Computed values

- Sn2Hf3S5Se5 (P3m1, #156), Ga_Sn center (site 2 of 2), 1 in 6: HSE06 hybrid DFT (remark: doubtful: the run may have ended in a false, metastable or unconverged electronic or spin state) calculated widest gap near the Fermi level 0.832 eV, net spin moment of the cell 0.000 μB, largest spin moment on one atom 0.001 μB
- ScTl2InBr6 (R3), S substituting for Br (site 2 of 2), 1 in 18: r2SCAN meta-GGA calculated widest gap near the Fermi level 1.161 eV, calculated gap between filled and empty levels 0.525 eV
- Ga2AlBAs4 (Cm), S substituting for As (site 1 of 4), 1 in 36: DFT-LDA calculated widest gap near the Fermi level 0.636 eV, calculated gap between filled and empty levels 0.000 eV
- RbGeF2Cl (P21/m, #11), Br_Cl center, 1 in 6: DD-RSH-CAM calculated widest gap near the Fermi level 6.450 eV, calculated gap between filled and empty levels 6.450 eV
- ZrHf2S2Se4, V_Hf^× center in a sheet, 27-atom cell: r2SCAN meta-GGA (remark: doubtful: the cell, or its vacuum, may be too small for this result) calculated widest gap near the Fermi level 1.154 eV, calculated gap between filled and empty levels 0.082 eV
- ordered In0.5Al0.5As0.5Sb0.5 (P-4m2, #115): HSE06 hybrid DFT calculated widest gap near the Fermi level 0.849 eV, calculated gap between filled and empty levels 0.849 eV
- ReSc6O12 (R-3, #148): rMS-RPBEl calculated widest gap near the Fermi level 2.073 eV, calculated gap between filled and empty levels 0.190 eV
- V2MgP2O10 (C2/m, #12), Cr_V center, 1 in 6: HSE06 hybrid DFT (remark: doubtful) calculated widest gap near the Fermi level 2.532 eV
- Mo2WS3Se3 (P3m1, #156), Te_Se center (site 2 of 3), 1 in 12: HSE06+D3(BJ) calculated widest gap near the Fermi level 1.162 eV, calculated gap between filled and empty levels 1.162 eV
- ordered K0.4Li0.6Br (C2/m, #12): vdW-DF calculated widest gap near the Fermi level 4.961 eV, calculated gap between filled and empty levels 4.961 eV
- SnGe2Si3N8 (R-3m), O substituting for N (next to 1 Ge and 3 Si), 1 in 16: HSE06 hybrid DFT (remark: doubtful: the cell isn't fully relaxed) calculated widest gap near the Fermi level 0.809 eV, calculated gap between filled and empty levels 0.727 eV, net spin moment of the cell 1 μB, largest spin moment on one atom 0.179 μB
- ordered Ga0.75Al0.25P0.75As0.25 (Pmm2, #25), Ga_As^× center (next to 4 Al), 32-atom cell: HSE06 hybrid DFT (remark: doubtful: a hybrid seldom loses a moment, so this one has probably kept a false state from its start) calculated widest gap near the Fermi level 0.672 eV, calculated gap between filled and empty levels 0.000 eV, net spin moment of the cell 0.000 μB, largest spin moment on one atom 0.000 μB
- MgCd2HgSe4 (Pmm2): r2SCAN meta-GGA calculated widest gap near the Fermi level 0.933 eV, calculated gap between filled and empty levels 0.933 eV
- AlWO4 (C2/m, #12), Br_O center (site 2 of 3), 1 in 24: HISS (remark: doubtful) calculated widest gap near the Fermi level 1.530 eV
- K2ZnBr4 (P21/m), Cu substituting for Zn, 25% Cu: HSE06 hybrid DFT calculated widest gap near the Fermi level 2.972 eV, calculated gap between filled and empty levels 1.948 eV, net spin moment of the cell 1 μB, largest spin moment on one atom 0.620 μB
- cubic SnBaO3: DD-r2SCANH calculated widest gap near the Fermi level 3.568 eV, calculated gap between filled and empty levels 3.568 eV [expt.: band gap 3.0 eV (perovskite, approximate)]